CCSD(T)//ωB97X-D3(BJ) run on gas-phase dissociative electron attachment e⁻ + Si(iBu)F3 → Si(iBu)F2 + F⁻ (remark: not checked against measurements) finished: minimum energy thermochemically required for the reaction at 0 K = 3.78 eV
HSE06 on r²SCAN geometries run on amorphous phase of In-Ga-Zn-O with 1:3:2 cation stoichiometry, In atom (neighbours O at 2.10, 2.12, 2.15 and 2.21 Å; H at 1.80 Å; nearest metal Zn at 3.03 Å; 1.8 Å from the defect) at an O vacancy with one H 2.4 Å away (charge 0; as H on metal; the missing O was bonded to 2 In, 1 Ga and 1 Zn; the metals nearest to the vacant site are In at 2.0 Å, In at 2.1 Å, Ga at 2.2 Å, Zn at 2.5 Å and Zn at 3.6 Å) (remark: not checked against measurements; a learned potential made the glass; this method's Ga and In couplings were 30 to 70% too small in two measured radicals; the isotropic part lacks core polarization; this form is never the stable one in HSE06) finished: A_iso(¹¹⁵In) = 90.0 MHz, weakest principal hyperfine coupling to the indium-115 nucleus = 83.0 MHz, A_mid(¹¹⁵In) (hyperfine principal value of intermediate magnitude) = 84.0 MHz, largest-magnitude principal value of the ¹¹⁵In hyperfine tensor = 104 MHz
HSE06 (partly with r²SCAN force constants) + T-matrix and Boltzmann transport run on wurtzite beryllium monoxide (P63mc), substitutional C impurity at the Be site (C_Be), charge -2, C relaxed off the site, like an interstitial beside a vacancy, no free-carrier scattering, 1e20 defects/cm³ (remark: the same calculation in r2SCAN missed its lab check on dopants that give free carriers) finished: average mass-only phonon-defect scattering rate at 3 THz = 0.0052 ns⁻¹, average mass-only phonon-defect scattering rate at 4 THz = 0.017 ns⁻¹, average mass-only phonon-defect scattering rate at 6 THz = 0.097 ns⁻¹, average mass-only phonon-defect scattering rate at 8 THz = 0.38 ns⁻¹, average mass-only phonon-defect scattering rate at 12 THz = 3.1 ns⁻¹, average mass-only phonon-defect scattering rate at 16 THz = 3.2 ns⁻¹
HSE06 ΔSCF run on HfO2/SiO2/(110) Si heterostructure, O atom (bonded to 2 Hf at 1.89 to 2.06 Å with an angle of 132°; 3.4 Å from the defect's centre; 3.2 Å into the amorphous HfO2 from the SiO2/HfO2 interface nearest the channel's lower face) at interstitial H (charge -1; 3.7 Å into the amorphous HfO2 from the SiO2/HfO2 interface nearest the channel's lower face) in a stack (remark: atoms' shifts narrowly missed their lab check; one small model of the interface; includes a wider rearrangement of the stack; includes this model's interface dipole) finished: O 1s BE shift vs. the mean BE inside defect-free a-SiO2 on the channel's top surface = -2.84 eV